Computed values

formula & space group & system & method & remark & result \\
\hline
rhombohedral ScHf$_{3}$Co$_{8}$ & R3m, No. 160 & - & MACE-MPA-0 (machine-learned potential) & - & minimum optical phonon frequency ω$_{min}$ at the Γ point (imaginary modes negative) 65.19 cm^-1 \\
tetragonal YRh$_{2}$GaPb & P4/nmm, No. 129 & - & MACE-MPA-0 (machine-learned potential) & - & minimum optical phonon frequency ω$_{min}$ at the Γ point (imaginary modes negative) 35.27 cm^-1 \\
rhombohedral In$_{6}$GaSb$_{7}$ & R3, No. 146 & - & SevenNet-0+D3(BJ) (machine-learned potential) & - & minimum optical phonon frequency ω$_{min}$ at the Γ point (imaginary modes negative) 41.58 cm^-1 \\
orthorhombic Ti$_{2}$W$_{2}$CoAl$_{7}$ & Imm2, No. 44 & - & EAM (force field) & - & minimum optical phonon frequency ω$_{min}$ at the Γ point (imaginary modes negative) 57.54 cm^-1 \\
rhombohedral Y$_{2}$AsTe & R$\bar{3}$m, No. 166 & - & GGA-PBEsol & - & minimum optical phonon frequency ω$_{min}$ at the Γ point (imaginary modes negative) 123.3 cm^-1 \\
ReCo3 & P63/mmc & - & SevenNet-0 (machine-learned potential) & - & minimum optical phonon frequency ω$_{min}$ at the Γ point (imaginary modes negative) 68.34 cm^-1 \\
monoclinic FrAg$_{2}$CuS$_{2}$ & C2/m, No. 12 & - & GGA-PBEsol & - & minimum optical phonon frequency ω$_{min}$ at the Γ point (imaginary modes negative) 42.11 cm^-1; average high-frequency dielectric constant 5.002; n$_{∞}$ (orientational average) 2.236 \\
MnFe2PdPt2 & P4mm & - & MACE-MPA-0 (machine-learned potential) & not the ground state & minimum optical phonon frequency ω$_{min}$ at the Γ point (imaginary modes negative) 67.20 cm^-1 \\
triclinic Na$_{2}$Mo$_{2}$O$_{7}$ & P$\bar{1}$, No. 2 & - & PBE0-1/3 & - & minimum optical phonon frequency ω$_{min}$ at the Γ point (imaginary modes negative) 39.59 cm^-1 \\
hexagonal TiMo$_{2}$ & P6$_{3}$/mmc, No. 194 & - & PET-OMat-S (machine-learned potential) & - & minimum optical phonon frequency ω$_{min}$ at the Γ point (imaginary modes negative) 103.1 cm^-1 \\
SiH8 & I-4m2 & at 0.5 GPa & HSE06+D3 & - & minimum optical phonon frequency ω$_{min}$ at the Γ point (imaginary modes negative) 65.66 cm^-1 \\
monoclinic HfSiGe$_{2}$O$_{8}$ & C2/m, No. 12 & - & GGA-PBEsol & - & minimum optical phonon frequency ω$_{min}$ at the Γ point (imaginary modes negative) 32.10 cm^-1; average high-frequency dielectric constant 4.394; n$_{∞}$ (orientational average) 2.096 \\